Calculated properties

amorphous InGaZnO4 with 6.9 OH per nm², band of the Si-O stretch of O bonded to Ga and Si (mixed with the Ga-O stretch of O bonded to Ga and Si; one mode per cell) at the reacting site before the step O-SiH2(NHtBu)* + H2O → O-SiH2(OH)* + tBuNH2 (earlier: SiH2(NHtBu)2 binds at O-H and loses NHtBu as tBuNH2), 1.2 nm² cell by r²SCAN+rVV10 (remark: such values missed their lab check in r2SCAN+rVV10; one small patch, and a learned potential made the glass) -> harmonic frequency 984 cm-1, harmonic wavenumber after deuteration (H → D) 981 cm-1
H interstitial near the interfaces of ZrO2 on SiO2 on Si(001), 1.3 Å into the amorphous SiO2 from interface 1, the upper (001) face of Si against SiO2, bonded to 1 O at charge +1, bonded to 1 Si at charge -1 by TASK (remark: one site in one model; shallow levels aren't counted; its rebonding leaves an atom further out short of a bond; its depth differs with its charge) -> most stable defect charge state with the Fermi energy at the top of the silicon valence band 0.00 e, equilibrium charge state at E_F = E_C in Si -1 e